Simulation summary

compound, symmetry, case, functional, remark, ¹⁷O principal hyperfine coupling constant (smallest in magnitude) [MHz], oxygen-17 hyperfine interaction tensor eigenvalue with the middle absolute value [MHz], ¹⁷O A-tensor eigenvalue of largest magnitude [MHz], core correction A1c to the ¹⁷O Fermi-contact hyperfine coupling [MHz]
rutile TiO2, P42/mnm, "Al on Ti's site next to interstitial H, charge -1, spin 1/2, about C1 symmetry, nucleus: O with 3 Ti at 1.88 to 2.04 Å, 2.04 Å from the atom with the most spin", HSE06, -, 0.58, 7.42, 8.86, -1.03
sapphire (Al2O3), -, "Ge_Al-La_Al, charge 0, spin 1/2, about C1 symmetry, nucleus: O with 3 Al at 1.84 to 1.96 Å and 1 Ge at 1.94 Å, 1.94 Å from the atom with the most spin", HSE06, this charge is never the stable one, -118, -118, -188, 17.3
monoclinic HfO2, P21/c, "Ca on Hf's site next to a vacancy of O, charge +1, spin 1/2, on the O site with 3 Hf at a mean 2.08 Å, about C1 symmetry, nucleus: O with 3 Hf at 2.02 to 2.15 Å, 2.93 Å from the atom with the most spin", HSE06, this charge is never the stable one, 0.51, 0.86, -11.9, 3.44
ordered Hf0.5Zr0.5O2, "Pc, no. 7", "La_Zr-N_O, polar orthorhombic phase, Hf and Zr in alternate (001) planes, charge +1, spin 1/2, on the O site with 2 Hf and 2 Zr at a mean 2.19 Å, about C1 symmetry, nucleus: O with 2 Zr at 2.01 to 2.24 Å and 1 Hf at 2.10 Å, 2.63 Å from the atom with the most spin", HSE06, -, -1.50, -1.68, -14.4, 3.28
monoclinic ZrO2, -, "F_O-Nb_Zr, charge 0, spin 1, on the O site with 3 Zr at a mean 2.09 Å, about C1 symmetry, nucleus: O with 3 Zr at 2.14 to 2.24 Å and 1 Nb at 2.18 Å, 2.18 Å from the atom with the most spin", HSE06, -, 0.08, 1.55, 5.39, 0.96
C-type Y2O3, -, "V_O-V_Y, charge 0, spin 1/2, on the Y site with 6 O at a mean 2.28 Å, about C1 symmetry, nucleus: O with 4 Y at 2.28 to 2.32 Å, 2.81 Å from the atom with the most spin", HSE06, this charge is never the stable one, -2.93, -3.03, -34.5, 8.86
rutile GeO2, "P42/mnm, no. 136", "Fe_Ge, charge +1, spin 3/2, about D2h symmetry, nucleus: O with 1 Fe at 1.84 Å and 2 Ge at 1.90 to 1.97 Å, 1.84 Å from the atom with the most spin, mean of 4 alike", HSE06, -, -4.95, 5.98, -17.8, 1.51
quartz (SiO2), "P3221, no. 154", "Ag_Si, charge +1, spin 1, about C1 symmetry, nucleus: O with 2 Si at 1.60 to 1.62 Å, 2.54 Å from the atom with the most spin", HSE06, "a lower, rearranged state exists; may be spin-contaminated", 5.48, 5.51, -15.0, 5.60
zircon-type HfSiO4, -, "P_Si-V_Hf, charge 0, spin 1/2, about C1 symmetry, nucleus: O with 1 Si at 1.61 Å and 2 Hf at 2.12 to 2.28 Å, 2.75 Å from the atom with the most spin", HSE06, this charge is never the stable one, 2.89, 3.06, -9.20, 3.12
beta-Ga2O3, "C2/m, no. 12", "Hg_Ga, charge 0, spin 1/2, on the Ga site with 6 O at a mean 2.00 Å, about C1 symmetry, nucleus: O with 2 Ga at 1.84 to 1.95 Å and 1 Hg at 2.14 Å, 2.14 Å from the atom with the most spin", HSE06, -, -3.26, -3.77, -121, 33.6
zircon (ZrSiO4), -, "N_O-Y_Zr, charge 0, spin 1, about Cs symmetry, nucleus: O with 1 Si at 1.62 Å, 1 Zr at 2.20 Å and 1 Y at 2.27 Å, 2.7 Å from the atom with the most spin", HSE06, -, -2.74, -3.31, -7.68, 1.20
ZnO, -, "Ag_Zn-N_O, charge +1, spin 1/2, about Cs symmetry, nucleus: O with 4 Zn at 1.93 to 2.03 Å, 4.8 Å from the atom with the most spin", HSE06, this charge is never the stable one; the ground state is unsure, 7.06, 7.12, 20.0, -3.67